Computed values

Q: What does PBEsol give for a (010)-oriented Ge9C surface (Cm) (7.7 Å thick film) (remark: doubtful: the gap is so narrow that the bands may be crossed or inverted)?
A: The theoretical E_gap is 0.1 eV.

Task: estimate the PBEsol result for a (100)-oriented GaPtLa2 surface (P21/m) (5.7 Å thick film).
Answer: theoretical E_gap 0.0 eV

Q: What does HISS give for a (110)-oriented AlGaNP surface (Pmc21) (9.1 Å thick film)?
A: The theoretical E_gap is 2.7 eV.

Task: estimate the HSE06+D3(BJ) result for a sheet of Cu2VS4 (P-42m) (2 layers).
Answer: theoretical E_gap 0.0 eV

Q: What does r2SCAN-L give for a (100)-oriented La3GeN surface (P4/mbm) (7.0 Å thick film)?
A: The theoretical E_gap is 0.0 eV.

Q: What does PBEsol+U give for the (10-10) surface plane of heterogenite (HCoO2) (R-3m) (8.2 Å thick film)?
A: The theoretical E_gap is 0.0 eV.

Task: estimate the PBEsol result for a (101)-oriented Nb3B2 surface (P4/mbm) (7.2 Å thick film).
Answer: theoretical E_gap 0.0 eV
In the lab, bulk Nb3B2 (P4/mbm) shows a band gap of 0 eV (metallic, no gap).

Q: What does r²SCAN give for a (001)-oriented Ga2NiSc surface (Cmcm) (9.6 Å thick film)?
A: The theoretical E_gap is 0.0 eV.

Q: What does HSE06 give for Ti5Si (Cmmm)?
A: The theoretical E_gap is 0.0 eV.

Task: estimate the HISS result for ordered Mg0.2Cd0.8Se (I-4).
Answer: theoretical E_gap 2.3 eV

Task: estimate the mBEEF result for hexagonal HfB2.
Answer: theoretical E_gap 0.0 eV
Measurements on it find a band gap of 0 eV (a metal, no gap).

Task: estimate the HISS result for B2NP (Pmn21).
Answer: theoretical E_gap 1.5 eV

Task: estimate the r²SCAN result for a thin (100)-oriented layer of BiSnIn (approximately 9 Å thick).
Answer: theoretical E_gap 0.0 eV

Q: What does vdW-DF give for a (010)-oriented AlGa2NAs2 surface (Cm) (7.5 Å thick film)?
A: The theoretical E_gap is 1.4 eV.

Task: estimate the SCAN result for Bi2PbCaAs2O12 (C2).
Answer: theoretical E_gap 1.4 eV

Q: What does PBEsol give for the (110) surface of Hf2MnIr (P4/mmm) (6.7 Å film)?
A: The theoretical E_gap is 0.0 eV.